First-principles data

CaBr4 [R-3m] by r2SCAN+rVV10 => net magnetic moment 0.00 μB/atom
BiGe3Te2 [R-3m] by r2SCAN+D4 => net magnetic moment 0.00 μB/atom
β-TaON [P21/c] by r2SCAN+rVV10 => net magnetic moment 0.00 μB/atom
Ti2FeCoSb2 [I-42d] by PBE => net magnetic moment 0.16 μB/atom
LiOsO3 [R-3] by r2SCAN => net magnetic moment 0.00 μB/atom
VTcI<sub>6</sub> [No. 11] by r2SCAN+rVV10 => net magnetic moment 0.00 μB/atom
SrMo<sub>2</sub>O<sub>2</sub>(P<sub>2</sub>O<sub>7</sub>)<sub>2</sub> [No. 14] by r2SCAN+U => net magnetic moment 0.00 μB/atom
Cs<sub>2</sub>Te<sub>5</sub> [No. 63] by r2SCAN => net magnetic moment 0.00 μB/atom
Li<sub>3</sub>MnF<sub>6</sub> [No. 12] by r2SCAN+U (remark: the magnetic order is undecided) => net magnetic moment 0.00 μB/atom
Si<sub>2</sub>O<sub>3</sub>F<sub>2</sub> [No. 150] by PBE => net magnetic moment 0.00 μB/atom
PdAs2O6 [P-31m] by HSE06+D3 => net magnetic moment 0.00 μB/atom
LiUOsO<sub>6</sub> [No. 146] by r2SCAN => net magnetic moment 0.00 μB/atom